{"formula": "Mg2Hf2Zn3Cd", "sg": "Fmmm", "xc": "DFT-HSE06", "remark": "doubtful: it includes the strain energy of another functional's geometry", "MgHfZn2–MgHfCd2 mixing energy (P4/mmm endmembers as reference) [meV per atom]": 22.66}